Calculated properties

Compound, System, Theory, Remark, Result
cyclo[C(CH2O)CHCHCHCH](ads) + O(ads) → cyclo[C(CHO)CHCHCHCH](ads) + OH(ads) on Ir(100), -, optB88-vdW//rev-vdW-DF2, the same calculation in rev-vdW-DF2 missed its lab check, activation barrier from the separately adsorbed reactants 1.28 eV
reaction Rh(acac)* + O* → Rh(CH3C(O)CHC(CH2)O)* + OH* on Rh(100), acac: acetylacetonate, optB88-vdW//rev-vdW-DF2, the same calculation in rev-vdW-DF2 missed its lab check, activation barrier from the separately adsorbed reactants 1.12 eV
reaction CH3OH* + Cl* → CH3O* + HCl* on Ru(0001) precovered with 5.9 Cl per nm², in-plane cell area 1.02 nm², RPBE//rev-vdW-DF2, "the saddle has no imaginary mode on a rigid slab; the barrier may be too low, as DFT didn't follow the whole path; DFT didn't follow the whole path; the saddle is mainly another motion than the bond's breaking", activation barrier from the separately adsorbed reactants 1.59 eV; reverse activation barrier from the separately adsorbed products 0.48 eV
reaction Hf(CH3O)(MeCp)2(NH)* + H* → Hf(MeCp)2(NH)* + CH3OH* on Hf/N-terminated HfN(100), -, rev-vdW-DF2, "this method missed its lab check; a much lower path may exist; only an estimate, as no saddle converged", activation barrier from the separately adsorbed reactants 2.92 eV
reaction Cu(P(CH3)3)(acac)* + H* → Cu(P(CH3)3)* + Hacac* on Al/Cu-terminated η2-CuAl(001) (axes b < c < a), "Hacac: acetylacetone (enol), acac: acetylacetonate", r2SCAN+rVV10//rev-vdW-DF2, "the same calculation in rev-vdW-DF2 missed its lab check; the path's real top is probably higher; only an estimate, as no saddle converged", activation barrier from the separately adsorbed reactants 1.59 eV
reaction H2* + Cl* → HCl* + H* on Al-terminated D023-ZrAl3(110), -, RPBE//rev-vdW-DF2, DFT didn't follow the whole path, activation barrier from the separately adsorbed reactants 1.59 eV
reaction H2O2* + Cl* → OOH* + HCl* on Mo(110) precovered with 8.9 Cl per nm², in-plane cell area 1.12 nm², optB88-vdW//rev-vdW-DF2, "the same calculation in rev-vdW-DF2 missed its lab check on clean surfaces' barriers; an adsorbed state may be short-lived; only a state on top of the layer, and a chemisorbed one may have been missed; the saddle has no imaginary mode on a rigid slab; the layer rearranges into a higher form than its reference, and a lower one may exist; a reactant or product has no intact minimum", activation barrier from the separately adsorbed reactants 0.59 eV
*HCOOH + *Br → *HCOO + *HBr on W(110), -, rev-vdW-DF2, this method missed its lab check, activation barrier from the separately adsorbed reactants 1.46 eV
step in which adsorbed RuCl2(CO)3 and adsorbed H react to give adsorbed RuCl(CO)3 and adsorbed HCl on Al/Ru-terminated RuAl(110), -, r2SCAN+rVV10//rev-vdW-DF2, "the same calculation in rev-vdW-DF2 missed its lab check; the barrier may be too low, as DFT didn't follow the whole path; the saddle is mainly another motion than the bond's breaking; the slab's lower magnetic state isn't used", activation barrier from the separately adsorbed reactants 1.78 eV
step AlH(CH3)2* + CuI* → AlH(CH3)2I* + Cu* on θ-CuAl2(101) terminated by Al/Cu, -, RPBE//rev-vdW-DF2, -, activation barrier from the separately adsorbed reactants 0.56 eV